Calculated properties

Formula; Space group; System; Theory; Remark; Result
GaN (gallium(III) nitride); -; H interstitial defect, charge +1, C3v symmetry, local vibrational mode: the highest of 2, mainly a stretch of N-H; PBEsol at r2SCAN's lattice; -; vibrational frequency in the harmonic approximation 3458 cm-1
H-saturated Ge(100)-2×1 (two H per dimer, one on each Ge); -; band of the antisymmetric C-H stretch of CH3 bonded to C (6 modes per cell) at the reacting site after the step Ge-H* + Hf(NEtMe)4 → Ge-Hf(NEtMe)3* + HNEtMe, lateral cell size 1.3 nm²; PBEsol; the product may have lower forms; intensity-weighted band center in the harmonic approximation 3031 cm-1
H-saturated Si(100)-2×1 (two H per dimer, one on each Si); -; "band of the antisymmetric C-H stretch of CH3 bonded to N (the higher in wavenumber of 2 such; one mode per cell) at the reacting site after the step Si-H* + Hf(NEtMe)4 → Si-Hf(NEtMe)3* + HNEtMe, lateral cell size 1.2 nm²"; PBEsol; the product may have lower forms; vibrational frequency in the harmonic approximation 3011 cm-1
β-silicon nitride; P6_3/m, #176; N antisite on the Si site, charge +2, Cs symmetry, local vibrational mode: the highest of 4; r2SCAN; -; "vibrational frequency in the harmonic approximation 1201 cm-1; harmonic frequency ω with nitrogen-15 substituted for the defect's nitrogen-14 atom 1178 cm-1; harmonic frequency with ¹⁵N substituted for ¹⁴N at an N site 1.35 Å from the defect N atom 1195 cm-1"
Al2O3(0001) (α phase, bare surface); -; band of the umbrella of CH3 bonded to Si (3 modes per cell) at the reacting site after the step SiMe3(NMe2) → SiMe3* + NMe2*, lateral cell size 1.4 nm²; PBEsol; "such values missed their lab check in r2SCAN+rVV10; the product may have lower forms"; intensity-weighted band center in the harmonic approximation 1197 cm-1
amorphous SiO2 with 4.1 OH per nm²; -; "band of the antisymmetric Si-O stretch of O bonded to two Si (mixed with the Si-O stretch of OH bonded to Si; the lower in wavenumber of 2 such; one mode per cell) at the reacting site after the step O-H* + O-SiMe2(NMe2)* → (O)2SiMe2* + HNMe2 (earlier: SiMe2(NMe2)2 binds at O-H and loses NMe2 as HNMe2), 1.5 nm² cell"; rev-vdW-DF2; "such values missed their lab check in r2SCAN+rVV10; one small patch, and a learned potential made the glass; the product may have lower forms"; vibrational frequency in the harmonic approximation 913 cm-1
AlN(10-10), with one NH2 on each top Al and one H on each top N; -; "band of the Al-N stretch of NH2 bonded to Al (mixed with the motion of the slab's own bonds; the lower in wavenumber of 2 such; 2 modes per cell) at the reacting site before the step N-H* + MoO2Cl2 → N-MoO2Cl* + HCl, 0.9 nm² cell"; PBEsol; -; intensity-weighted band center in the harmonic approximation 693 cm-1
gaseous TeO2Br⁻; -; singlet, anion of: bromodioxotellurium; ωB97X-D3(BJ); -; "harmonic frequency 1 of 6 (lowest to highest) 143 cm-1; harmonic frequency 2 of 6 (lowest to highest) 152 cm-1; harmonic frequency 3 of 6 (lowest to highest) 229 cm-1; harmonic frequency 4 of 6 (lowest to highest) 308 cm-1; harmonic frequency 5 of 6 (lowest to highest) 875 cm-1; harmonic frequency 6 of 6 (lowest to highest) 876 cm-1"
hydroxylated (-111) face of monoclinic-phase HfO2 with singly coordinated OH at 2.3 nm⁻² and bridging OH at 2.3 nm⁻²; -; gain peak (mostly the O-H stretch of hydrogen-bonded OH bonded to two Hf) in the infrared difference spectrum (after less before, reacting groups only, field normal to the surface, 20 cm-1 line width) of the step O-H* + HfBr4 → O-HfBr3* + HBr, lateral cell size 1.3 nm²; r2SCAN+rVV10; "such values missed their lab check in r2SCAN+rVV10; the product may have lower forms"; vibrational frequency in the harmonic approximation 3058 cm-1
m-zirconium dioxide; -; Sr–H defect pair (Sr_Zr–H_i), charge -1, C1 symmetry, local vibrational mode: the 2nd highest of 2, a bend or wag of H across its bond to O; RPBE at r2SCAN's lattice; the structure may be metastable in r2SCAN; vibrational frequency in the harmonic approximation 1119 cm-1
4H-silicon carbide; -; vanadium substitutional on Si adjacent to a H interstitial defect, 4H polytype, charge +2, C3v symmetry, local vibrational mode: the only one found about its light atoms, mainly a stretch of C-H; RPBE at r2SCAN's lattice; further local modes may be missing; vibrational frequency in the harmonic approximation 3099 cm-1